DFT (r2SCAN) predicts that RhPdO2 delafossite (-1.6% strain applied along the [0001] axis) has a mean transverse strain of 0.717 %.